Simulation summary

SevenNet-0 (machine-learned potential) predicts that Zn3S2Te [I-4m2, #119] (under biaxial strain of -3% in the (001) plane) has a volume of 22.6 Å³ per atom.